DFT results

When a (110) slab of orthorhombic Mg1 Ni1 O4 Sn1 in Imma, orthorhombic (half a layer of Mg termination above NiSnO₄, from the bulk band edges) is calculated with HSE06, the ionization energy is 6.26 eV. We ran HSE06 on the (100) surface of Sr6Sc2Al4O15 in C2 (ending in Sr over O, from the bulk band edges) and found that its electron affinity is -2.38 eV. We ran r2SCAN on C on As's site next to a vacancy of As in zinc-blende GaAs in F-43m (remark: v_As can rearrange into a lower defect) and found that its binding energy (positive if they attract) (C_As(-1) + v_As(+3) → C_As–v_As(+2)) is 0.91 eV, its binding energy (positive if they attract) (C_As(-1) + v_As(+1) → C_As–v_As(0)) is 0.50 eV and its binding energy (positive if they attract) (C_As(-1) + v_As(-1) → C_As–v_As(-2)) is -0.16 eV. We ran HSE06 on a vacancy on the Al sublattice next to Sr substituting for La (VAl–SrLa) in rhombohedral LaAlO₃ (remark: the host may rearrange around Sr_La–v_Al(0)) and found that its net spin moment (charge 0) is 0 μB. We ran r2SCAN+rVV10 on the (103) surface of K4Ru2OCl10 in I4/mmm (ending in half a plane of KO over 2 Cl) and found that its calculated gap at face is 0.00 eV. When Tl substituting for Pb (TlPb) in orthorhombic O4 Pb1 U1 in Pbcm, orthorhombic is calculated with HSE06, the transition level above valence band (+1/-1) is 0.99 eV and the transition level below conduction band (+1/-1) is 2.14 eV. When a (100) slab of tetragonal ordered CoGa₀.₅Al₀.₅ in P4/mmm, tetragonal (CoAl termination above CoGa) is calculated with r2SCAN, the work function is 4.93 eV. We ran r2SCAN on a (001) slab of triclinic Ba10 Cu5 O17 in P1̄, triclinic (O termination above Ba (out of BaO) and Cu and, on the other side, BaO termination above O (out of BaO) and Cu) and found that its mean surface energy is 0.79 J/m² and its mean tensile surface stress averaged over directions is 0.4 N/m. We ran r2SCAN+U on a (100) slab of monoclinic Ni2 O7 V2 in P2₁/c, monoclinic (O termination above O) and found that its moment within spheres of topmost atoms (Ni) is 1.60 μB. When a (110) slab of B2 MnNi (MnNi termination above MnNi) is calculated with r2SCAN, the tensile surface stress averaged over directions is 2.4 N/m. We ran r2SCAN with HSE06 band edges on N substituting for O (NO) in rhombohedral Bi3 In1 O6 in R3̄, rhombohedral (at (0.06, 0.2, 0.39), Wyckoff 18f) (remark: further charges may be stable) and found that its transition level above valence band (+3/+1) is 0.93 eV, its transition level below conduction band (+3/+1) is 2.46 eV, its transition level above valence band (+1/-1) is 0.94 eV and its transition level below conduction band (+1/-1) is 2.45 eV. When a (001) slab of C49 ZrSi₂ (ZrSi₂ termination above ZrSi₂) is calculated with r2SCAN, the tensile surface stress averaged over directions is 1.8 N/m. We ran HSE06 on a (101̄0) slab of 6H-Ba₃CoSb₂O₉ (half a layer of Ba₂Co₂ termination above O, from the bulk band edges) and found that its electron affinity is 1.30 eV. When cubic O6 Sb1 Sr2 Y1 in Fm3̄m, cubic is calculated with r2SCAN, the volume is 14.3 Å³/atom. When a neutral V vacancy in VCoB3 in Cmcm (V-rich) is calculated with r2SCAN, the formation energy is 2.84 eV. When antisite Au on the Ag sublattice (AuAg) in cubic Ag3 Au1 Se2 in I4₁32, cubic (at the chemical potential limit most favorable to the defect) is calculated with r2SCAN with HSE06 band edges, the formation energy with Fermi level at valence band top (charge 0) is 0.51 eV.